orthorhombic AgMg$_{2}$F$_{5}$ (#63) by DFT (r2SCAN) -> largest phonon frequency in the Brillouin zone 579 cm⁻¹, zone-center wavenumber ν$_{LO}$ of the highest longitudinal mode 579 cm⁻¹, average phonon wavenumber 278 cm⁻¹, Debye temperature from the mean phonon frequency 532 K, max. phononic bandgap width 0 cm⁻¹, E$_{ZPE}$ 51.6 meV/atom
tetragonal Cr$_{5}$Ge$_{3}$ (#140) by DFT (r2SCAN) -> largest phonon frequency in the Brillouin zone 279 cm⁻¹, average phonon wavenumber 166 cm⁻¹, Debye temperature from the mean phonon frequency 318 K, max. phononic bandgap width 0 cm⁻¹, E$_{ZPE}$ 30.9 meV/atom, constant-volume specific heat (Cv, 298 K) 0.394 J g⁻¹ K⁻¹
tetragonal BaAg$_{2}$O$_{4}$ (#88) by DFT (r2SCAN) -> largest phonon frequency in the Brillouin zone 636 cm⁻¹, zone-center wavenumber ν$_{LO}$ of the highest longitudinal mode 636 cm⁻¹, average phonon wavenumber 304 cm⁻¹, Debye temperature from the mean phonon frequency 583 K, max. phononic bandgap width 83 cm⁻¹, E$_{ZPE}$ 56.5 meV/atom
hexagonal BaCu(CO$_{3}$)F$_{2}$ (#176) by DFT (r2SCAN) -> largest phonon frequency in the Brillouin zone 1507 cm⁻¹, zone-center wavenumber ν$_{LO}$ of the highest longitudinal mode 1507 cm⁻¹, average phonon wavenumber 420 cm⁻¹, Debye temperature from the mean phonon frequency 806 K, max. phononic bandgap width 327 cm⁻¹, E$_{ZPE}$ 78.2 meV/atom